Within r2SCAN+rVV10, octafluorocyclobutane adsorbed on fluorinated wurtzite ZnO(10-10), with 11.9 F per nm² (coverage 0.75 per nm², intact) (remark: the surface is metastable, as it has a lower form) is found to have a shortest adsorbate-surface F(ads)···Zn(surf) contact (non-bonded) of 2.79 angstrom and a largest change in C–F bond distance upon adsorption of 0.012 angstrom.
The Al_Hf–V_O pair in hafnium oxide (Pca21) (charge 0, spin 1/2, on the O site with 4 Hf at a mean 2.18 Å, about C1 symmetry, nucleus: Hf with 7 O at 2.06 to 2.25 Å, 3.75 Å from the atom with the most spin) was studied in PBEsol on HSE06 geometries (remark: hardly checked against measurements for such a metal; the electron may be partly the host's own; the orbital term is left out, and may be large; the isotropic part lacks core polarization), where its Hf-177 isotropic HFCC equals 16.0 MHz and its ¹⁷⁷Hf anisotropic hyperfine parameter b (A∥ = a + 2b) equals 0.61 MHz.
Within HISS, interstitial H near the interface of pseudomorphic In0.5Ga0.5As on InP(001) (7.0 Å into the InP from interface 1, bonded to 1 P at charge +1, bonded to 1 In at charge -1, Fermi level at the VBM of In0.5Ga0.5As, against H2 molecules) (remark: one site in one model; its depth differs with its charge; not checked against measurements) is found to have a formation energy, charge state +1 of 0.42 eV and a formation energy, charge state -1 of 2.49 eV.
Within HSE06 on r2SCAN geometries, an O atom (bonded to 2 Ga; 2.93 Å from the defect) at an O vacancy (charge 0; the missing O was bonded to 3 Ga; nearest metals Ga at 1.4 Å, Ga at 1.6 Å, Ga at 2.0 Å, Zn at 3.4 Å and Ga at 3.5 Å) in amorphous Ga-Zn oxide (Ga:Zn = 2:1) (remark: such values missed their lab check; a learned potential made the glass) is found to have a ¹⁷O quadrupole coupling constant (C_Q) of -6.30 MHz.
the gas-phase reaction Ni(PF3)4 → Ni(PF3)3 + PF3 was studied in a collision-limit estimate on CCSD(T)//PBE0-D3(BJ) (remark: not checked against measurements), where its log10(k∞,max/s⁻¹) at 200 °C equals 2.8, its log10(k∞,max/s⁻¹) at 300 °C equals 5.8 and its log10(k∞,max/s⁻¹) at 400 °C equals 8.0.
The point defect C_In in hexagonal indium nitride (charge +1, C relaxed off the site, no free-carrier scattering, 1e20 defects/cm³, averaged over directions) was studied in HSE06 (partly with r2SCAN force constants) + T-matrix and Boltzmann transport (remark: the same calculation in r2SCAN missed its lab check on dopants that give free carriers; the defect's scattering is probably a little low; from a small supercell, whose images affect the defect strongly; rough, as an atom is too loosely held to be harmonic), where its relative lowering of the 300 K lattice thermal conductivity equals 84 % and its excess thermal resistivity at 300 K equals 40 m K/kW.
an O vacancy near the interface of Hf0.5Zr0.5O2/SiO2 on Si(001) (2.7 Å into the amorphous Hf0.5Zr0.5O2 from interface 2, the first interface of SiO2 with Hf0.5Zr0.5O2, at a site bonded to 1 Hf + 2 Zr, Fermi level at the VBM of Si, against O2 molecules) was studied in HSE06 (remark: one site in one model; includes a wider rearrangement of the stack; not converged with the cell's size; a lower structure may be missing; not checked against measurements), where its formation energy, charge state +2 equals 4.54 eV.
The point defect Tc_Si in 4H-silicon carbide (P63mc) (4H polytype, charge 0, spin 1/2, on the quasi-cubic site of Si, about C1 symmetry) was studied in DD-PBE0 on HSE06 geometries, where its spin population summed over all C atoms equals 0.09 electrons, its spin population summed over all Si atoms equals 0.11 electrons and its spin population summed over all Tc atoms equals 0.80 electrons.
A Br atom (bonded to H, and to Ga of the surface) of intact adsorbed HBr on bare GaN(10-10) (coverage 1.01 per nm²) was studied in PBEsol ΔSCF on r2SCAN+rVV10 geometries (remark: not checked against measurements; at best metastable, as a reacted form is lower), where its Br 3d5/2 binding energy shift relative to Br bonded to H in gas-phase HBr equals -0.89 eV.
Within HSE06, the point defect B_P in ZB indium phosphide (neutral, 2 unpaired electrons) (remark: rough, as its electronic state depends on the k-points) is found to have a shortest B–In interatomic distance of 2.33 angstrom, a B–In stretching force constant for the nearest In atom of 6.1 eV/Å², a B–In distance (2nd to 4th nearest In atoms) of 2.37 angstrom and a B–In stretching force constant for the 2nd to 4th nearest In atoms of 3.1 eV/Å².
Within r2SCAN+rVV10 on rev-vdW-DF2 geometries, an ordered monolayer of the carboxylic acid C19H38O2 (R-COOH → RCOO* + H*, R = octadecyl, H* on a surface anion) on bare tetragonal SrTiO3(001), TiO2-ended (remark: this kind of calculation missed its lab check) is found to have an optimal packing density in terms of energy per molecule, comparing 3.3 and 4.95 of 3.30 molecules/nm².
Within DD-PBE0, a single added water, H₂O or 2OH, in amorphous Ga–Zn–O (Ga:Zn = 5:1 at.) (at a site beside a void where it rests at charge 0 as a whole molecule, with O bonded to Ga at 2.14 Å) (remark: a learned potential made the glass; not checked against measurements, and a related check on crystals missed; one site in one model) is found to have an energy difference ΔE (two hydroxyls minus intact molecule) of 0.04 eV.
The band of the bend of OH bonded to Hf and Si (one mode per cell) at the reacting site after the step O-Hf(NEtMe)(OH)2* + H2O → O-Hf(OH)3* + HNEtMe (earlier: Hf(NEtMe)4 binds at O-H and loses NEtMe as HNEtMe, then H2O replaces the grafted group's NEtMe with OH, releasing HNEtMe (twice)) on α-cristobalite SiO2(101) with a single-silanol density of 4.9 nm⁻² (1.6 nm² cell) was studied in r2SCAN+rVV10 (remark: such values missed their lab check in r2SCAN+rVV10; the product may have lower forms), where its wave number (harmonic) equals 1009 cm^-1.
Within r2SCAN+rVV10, the band of the Mo-Cl stretch of Cl bonded to Mo (mixed with the Al-Cl stretch of Cl bonded to Al and Mo; one mode per cell) at the reacting site after the step MoO2Cl2 → MoO2Cl* + Cl* on clean Al(111) (1.1 nm² cell) (remark: not checked against measurements; this method's intensities are noisy here, and weak ones by twofold or more; the product may have lower forms) is found to have an I_IR per cell (E ⊥ surface) of 45 km/mol.
A freestanding 1.1-nm-thick (100)-oriented thin film of tantalum nitride (Fm-3m) (5 atomic layers, 300 K, current along [001]) was studied in r2SCAN (remark: not checked against measurements), where its G_ball/W (ΔE_F = -0.2 eV) equals 11.9 G₀/nm, its G_ball/W (ΔE_F = -0.1 eV) equals 13.1 G₀/nm, its G_ball/W (ΔE_F = +0.1 eV) equals 14.5 G₀/nm and its G_ball/W (ΔE_F = +0.2 eV) equals 14.5 G₀/nm.
Within RPBE ΔSCF on r2SCAN+rVV10 geometries, an As atom (bonded to 3 H, and to Pt of the surface) of intact adsorbed AsH3 on clean Pt(111) (coverage 0.94 per nm²) (remark: its lab check passed, but had no case like this; its calibration, in a metal, may not carry over; at best metastable, as a reacted form is lower) is found to have an As 3d5/2 binding energy (referenced to the Fermi level, calibrated to one measured line) of 42.58 eV.